DFT results

In3GaP2As2 (P3m1), neutral Ga interstitial, 32-atom cell, from the pure elements | SevenNet-l3i5 (machine-learned potential) | ΔEf: 1.4 eV